Simulation summary

When PdSnSeS2 (C2/m) is calculated with HSE06, the calculated band-gap energy is 1.81 eV.

When Hg2Mn2S3Te (Pm) is calculated with optPBE-vdW, the N(E) within ~0.2 eV of EF is 0.190 states/eV per atom and the largest local magnetic moment (spin contribution) is 3.815 μ_B.

When WPtCd (P4/nmm) (+1.5% (001) biaxial strain) is calculated with HSE06, the N(E) within ~0.2 eV of EF is 0.397 states/eV per atom, the total energy per atom referenced to zero strain is 9.717 meV atom⁻¹ and the average in-plane stress (σxx + σyy)/2 (tensile > 0) is 5.678 GPa.

When MgZnTh2N4 (Pmm2) is calculated with PET-OMat-S+D3(BJ) (machine-learned potential), the transverse elastic wave velocity in the polycrystal is 2.471 km/s and the Debye temperature derived from elastic moduli is 329.7 K.

We ran PBEsol on MgFeO2 (I41/amd) and found that its stiffness matrix element C13 is 116.7 GPa, its stiffness matrix element C33 is 295.4 GPa, its stiffness matrix element C44 is 65.44 GPa, its largest local magnetic moment (spin contribution) is 3.457 μ_B, its ν_VRH is 0.299 and its longitudinal wave velocity of the polycrystalline aggregate is 7.504 km/s.

We ran r²SCAN on TiIrCu2 (P4/nmm) and found that its mass per unit volume is 11.37 g/cm³, its nearest-neighbor distance averaged over all atoms is 2.526 Å, its cell parameter a is 3.130 Å, its unit cell dimension c is 10.95 Å and its mean Ir-site bond distance (CN = 10) is 2.653 Å.

In the lab, unstrained GaN (hexagonal, P63mc) shows a band gap of 3.4 eV. When NaCl-type GaN (ε = +2% along [001], all other strain components zero) is calculated with AM05, the calculated band-gap energy is 0.35 eV.

When AuPd2In (I4/mmm) is calculated with mBEEF, the calculated band-gap energy is 0.00 eV.

We ran HISS on Ga2AlSbAs2 (C222) and found that its N(E) within ~0.4 eV of EF is 0.276 states/eV per atom.

We ran r²SCAN on GeSi5N8 (F-43m) (at 4 GPa) (remark: without LO-TO splitting) and found that its ω_max(Γ) is 1007 cm-1.

We ran r²SCAN on Rh2ZnGe (P4/mmm) (remark: without LO-TO splitting) and found that its ω_max(Γ) is 232 cm-1.

We ran LDA on B2 CoAl (Pm-3m) and found that its N(E) within ~0.4 eV of EF is 0.473 states/eV per atom.

When NbSe2 (P42/mnm) (at 2.5 GPa) is calculated with HSE06, the N(E) within ~0.2 eV of EF is 0.402 states/eV per atom.

When Ga7AlS8 (P3m1) ([11-20] axis strained uniaxially by +0.5%) is calculated with r2SCAN+D3(BJ), the cell parameter a is 3.577 Å, the unit cell dimension c is 31.10 Å, the mass per unit volume is 3.706 g/cm³, the nearest-neighbor distance averaged over all atoms is 2.323 Å, the smallest first-neighbour distance of sulfur is 2.306 Å and the distance from sulfur to the furthest atom in its first coordination sphere is 2.333 Å.

When Ti2WAl3 (P2/m) is calculated with r2SCAN+D3(BJ), the N(E) within ~0.4 eV of EF is 0.570 states/eV per atom.

We ran HSE06 on CaLaAuCu (Amm2) and found that its frequency of the lowest Γ-point optical mode (negative values denote imaginary frequencies) is 76.00 cm-1.

We ran AM05 on MoAl (Cm) (with the lattice vectors of VAl) and found that its N(E) within ~0.2 eV of EF is 0.685 states/eV per atom.

We ran PBEsol on Ca2TeH2 (I4/mmm) and found that its harmonic average of the effective mass of holes over crystal directions is 0.490 m_e, its G_Hill is 29.65 GPa, its E_Hill is 73.22 GPa, its stiffness matrix element C11 is 114.4 GPa and its stiffness matrix element C12 is 15.47 GPa.

We ran r2SCAN+D3(BJ) on BiAsTe3 (Cm) and found that its mass per unit volume is 6.793 g/cm³, its nearest-neighbor distance averaged over all atoms is 2.838 Å, its cell parameter a is 14.98 Å, its b-axis lattice constant is 4.192 Å, its unit cell dimension c is 10.42 Å and its lattice parameter β (conventional cell) is 95.04 °.

When CaSb2TiO6 (R3) is calculated with r²SCAN (remark: doubtful), the average electron effective mass is 3.35 m_e.

We ran GFN1-xTB (tight binding) on WHfMo2S8 (P-6m2) (remark: doubtful: it relaxed to a cell whose proportions differ from the given one's by over 8%) and found that its frequency of the lowest Γ-point optical mode (negative values denote imaginary frequencies) is 13.91 cm-1.

When Pb2SnSTe2 (P3m1) (-1.6% biaxial strain in the (0001) plane) is calculated with PBEsol, the V/N is 29.4 A^3/atom.

When BaSrBiVO6 (R3) (with the lattice vectors of BaSrBiSbO6) is calculated with r²SCAN, the calculated band-gap energy is 2.08 eV.

We ran PBEsol on ZrPtNi4 (F-43m) and found that its bulk modulus B is 227 GPa.